Simulation summary

Q: What does SCAN+rVV10 give for a (0001) film of Co9 Nb2 Ta1 (ca. 12 Å thick, in the ordered crystal's own setting)?
A: The DOS within ~0.2 eV of E<sub>F</sub> is 0.458 states/eV per atom, the spin polarization P close to the Fermi level is -40.79 % and the largest single-site spin moment (m<sub>max</sub>) is 1.320 μB.

Q: What does DFT (PBEsol) give for Mg1 Sc1 Zn3(001) surface [Cmcm, orthorhombic] (8.7 Å slab)?
A: The DOS within ~0.2 eV of E<sub>F</sub> is 0.778 states/eV per atom.

Q: What does r2SCAN+D3(BJ)-ATM give for Ag5Al3 [R3m]?
A: The DOS within ~0.2 eV of E<sub>F</sub> is 0.264 states/eV per atom.

Q: What does DFT (PBEsol) give for the (111) surface of CuSn2 [Fm-3m] (11.1 Å film) (remark: doubtful)?
A: The DOS within ~0.2 eV of E<sub>F</sub> is 0.491 states/eV per atom.

Q: What does DFT (PBEsol) give for ThCo2P2 [P4/nmm]?
A: The DOS within ~0.2 eV of E<sub>F</sub> is 0.326 states/eV per atom, the spin polarization P close to the Fermi level is 20.08 % and the largest single-site spin moment (m<sub>max</sub>) is 0.660 μB.

Task: estimate the HISS result for Nb9 Ta1(101) surface [P4/mmm, tetragonal] (6.4 Å slab).
Answer: DOS within ~0.2 eV of E<sub>F</sub> 0.830 states/eV per atom

Task: estimate the BEEF-vdW result for ScMnGe [P4/nmm].
Answer: DOS within ~0.2 eV of E<sub>F</sub> 0.639 states/eV per atom, spin polarization P close to the Fermi level -13.90 % and largest single-site spin moment (m<sub>max</sub>) 2.173 μB

Q: What does DFT-LDA give for V3Au2 [I4/mmm]?
A: The DOS within ~0.2 eV of E<sub>F</sub> is 0.812 states/eV per atom.

Q: What does HSE06 hybrid DFT give for Co1 Ru1 Sc6 [I4/mmm, tetragonal]?
A: The DOS within ~0.2 eV of E<sub>F</sub> is 0.444 states/eV per atom, the spin polarization P close to the Fermi level is 76.58 % and the largest single-site spin moment (m<sub>max</sub>) is 1.571 μB.

Q: What does mBEEF give for a (100) film of Mg1 Ni2 Si2 (ca. 11 Å thick, in the ordered crystal's own setting)?
A: The DOS within ~0.2 eV of E<sub>F</sub> is 0.443 states/eV per atom.

Q: What does optB88-vdW give for Cu1 Mo2 Ru1(110) surface [P4mm, tetragonal] (9.0 Å slab)?
A: The DOS within ~0.2 eV of E<sub>F</sub> is 0.987 states/eV per atom.

Q: What does HSE06 hybrid DFT give for the (11-20) surface of LaNiGe [P63/mmc] (8.2 Å film)?
A: The DOS within ~0.2 eV of E<sub>F</sub> is 0.834 states/eV per atom.

Q: What does HSEsol give for a (001) film of La1 Ru1 Sn1 (about 10 Å thick, orientation given in the ordered crystal's axes, with cerium in place of the outermost lanthanum)?
A: The DOS within ~0.2 eV of E<sub>F</sub> is 0.447 states/eV per atom.

Q: What does TM give for a sheet of Ag1 Cu1 S6 [C2/m, monoclinic] (1 monolayer)?
A: The DOS within ~0.2 eV of E<sub>F</sub> is 0.357 states/eV per atom.

Q: What does HSE06 hybrid DFT give for Ge1 La1 Pt2(100) surface [Cmcm, orthorhombic] (10.2 Å slab)?
A: The DOS within ~0.2 eV of E<sub>F</sub> is 0.427 states/eV per atom.

Task: estimate the DFT (PBEsol) result for Y3ScIr4 [P4/mmm] (remark: doubtful).
Answer: DOS within ~0.2 eV of E<sub>F</sub> 0.341 states/eV per atom

Q: What does DFT-LDA give for Al3 Pt1 Ru2 [Cmmm, orthorhombic]?
A: The DOS within ~0.2 eV of E<sub>F</sub> is 0.283 states/eV per atom.

Task: estimate the HSE06 hybrid DFT result for the (101) surface of Ir2PdGa3 [P4/mmm] (14.0 Å film).
Answer: DOS within ~0.2 eV of E<sub>F</sub> 0.218 states/eV per atom

Task: estimate the DFT (PBEsol) result for the (11-20) surface of Ag3Cu [P-6m2] (7.0 Å film) (remark: doubtful: the cells may differ in a second way, such as a distortion that only some of them made, so their differences needn't come from the stated change).
Answer: DOS within ~0.2 eV of E<sub>F</sub> 0.309 states/eV per atom

Task: estimate the HSE06 hybrid DFT result for a (10-11) film of Ag1 Pt1 (~9 Å thick ({20-21} of the parent hexagonal lattice)).
Answer: DOS within ~0.2 eV of E<sub>F</sub> 0.568 states/eV per atom

Task: estimate the r2SCAN meta-GGA result for La1 Mg1 Pt1(100) surface [P4/nmm, tetragonal] (8.4 Å slab).
Answer: DOS within ~0.2 eV of E<sub>F</sub> 0.694 states/eV per atom

Q: What does TASK give for the (11-20) surface of SrLaZn2Si2 [P-3m1] (10.5 Å film)?
A: The DOS within ~0.2 eV of E<sub>F</sub> is 0.424 states/eV per atom.

Q: What does r2SCAN meta-GGA give for Nb2 W1(001) surface [I4/mmm, tetragonal] (14.6 Å slab)?
A: The DOS within ~0.2 eV of E<sub>F</sub> is 0.975 states/eV per atom.

Q: What does HSE06 hybrid DFT give for a (311) film of NiSi2 (about 15 Å thick)?
A: The DOS within ~0.2 eV of E<sub>F</sub> is 0.155 states/eV per atom.